crystal, case, method, remark, result
isolated slab with 7 metal-atom layers built from bulk non-polar Pbcn Hf0.5Zr0.5O2 in the (011) orientation, "clean slab, Hf and Zr on alternating planes, indexed to a 4.9 × 5.7 × 5.2 Å bulk cell", r²SCAN+rVV10, not checked against measurements; the k-mesh can miss a band edge, ionisation energy (face with the higher vacuum level) 7.41 eV; ionisation energy (face with the lower vacuum level) 7.16 eV; electron affinity (face with the higher vacuum level) 2.91 eV; electron affinity (face with the lower vacuum level) 2.66 eV; calculated band gap (counting any surface states) 4.50 eV
"slab model of the antipolar orthorhombic Pbca HfO2 (210) surface (free-standing, 7 cation layers)", "indices defined for lattice constants 10.0, 5.2, 5.0 Å, nothing adsorbed", one-shot HSE06 on r²SCAN+rVV10 orbitals and geometries, not checked against measurements; the k-mesh can miss a band edge, ionisation energy (face with the higher vacuum level) 6.33 eV; ionisation energy (face with the lower vacuum level) 6.22 eV; electron affinity (face with the higher vacuum level) 1.52 eV; electron affinity (face with the lower vacuum level) 1.41 eV; calculated band gap (counting any surface states) 4.80 eV
isolated slab with 8 metal-atom layers built from bulk P21/c ZrO2 in the (-101) orientation, "-1.5% equibiaxial strain, adsorbate-free", one-shot HSE06 on r²SCAN+rVV10 orbitals and geometries, not checked against measurements; the k-mesh can miss a band edge, ionisation energy (mean of both faces) 7.34 eV; electron affinity (mean of both faces) 2.09 eV; calculated band gap (counting any surface states) 5.24 eV
"a free-standing (110) film of 7 cation layers cut from cubic (fluorite, Fm-3m) CeO2", bare, r²SCAN+rVV10, the same calculation in HSE06 missed its lab check; the k-mesh can miss a band edge, "ionisation energy (from the bulk band edge, mean of both faces) 5.50 eV"
"free-standing wz-GaN(10-10) (bulk space group P6_3mc, thickness of 6 cation layers)", pristine surface, one-shot HSE06 on r²SCAN+rVV10 orbitals and geometries, not checked against measurements; the k-mesh can miss a band edge, ionisation energy (mean of both faces) 6.50 eV; electron affinity (mean of both faces) 3.63 eV; calculated band gap (counting any surface states) 2.86 eV
"free-standing α-Al2O3 in the corundum structure (R-3c, (01-12) slab, thickness = 6 cation layers)", "indices defined for lattice constants 4.8, 4.8, 13.0 Å, nothing adsorbed", r²SCAN+rVV10, not checked against measurements; the k-mesh can miss a band edge, ionisation energy (mean of both faces) 6.56 eV; electron affinity (mean of both faces) 1.79 eV; calculated band gap (counting any surface states) 4.77 eV
"free-standing wz-ZnO(11-20) (bulk space group P6_3mc, thickness of 10 cation layers)", after adsorption of 1 H2O per 29 Å² on each of the two surfaces, r²SCAN+rVV10, not checked against measurements; sensitive to the arrangement of H; the k-mesh can miss a band edge, ionisation energy (mean of both faces) 6.37 eV; electron affinity (mean of both faces) 4.88 eV; calculated band gap (counting any surface states) 1.49 eV
a free-standing (001) film of 6 cation layers cut from rutile (P42/mnm) GeO2, bare, one-shot HSE06 on r²SCAN+rVV10 orbitals and geometries, this method missed its lab check; the k-mesh can miss a band edge, "ionisation energy (from the bulk band edge, mean of both faces) 8.21 eV"
unsupported 3-cation-layer slab model of the brookite TiO2 (100) surface, "indices defined for lattice constants 9.2, 5.4, 5.1 Å, nothing adsorbed", r²SCAN+rVV10, not checked against measurements; the k-mesh can miss a band edge, ionisation energy (face with the higher vacuum level) 8.36 eV; ionisation energy (face with the lower vacuum level) 8.19 eV; electron affinity (face with the higher vacuum level) 5.19 eV; electron affinity (face with the lower vacuum level) 5.01 eV; calculated band gap (counting any surface states) 3.18 eV